DFT results

With PBEsol, we obtain for neutral hydrogen in an interstitial position in Ga3AsSb2 (P3m1) (24-atom simulation cell, with respect to the elemental phases) a ΔE_f of 1.21 eV. Calculations on a neutral missing zinc atom (site 2 of 4) in cadmium zinc sulfide CdZn2S3 (P3m1) (36-atom simulation cell, with respect to the elemental phases) with PBEsol (remark: doubtful: it includes the strain energy of another functional's geometry) yield a ΔE_f of 4.27 eV. Calculations on a neutral silicon-on-germanium antisite defect in ordered PtGe0.5Si0.5 (Pmc2_1) (32-atom simulation cell, with respect to the elemental phases) with r2SCAN yield a ΔE_f of -0.52 eV. Calculations on a neutral missing germanium atom in rhombohedral GeSe (Ge-rich case, periodic cell with 32 atoms) with LDA yield a ΔE_f of 0.82 eV.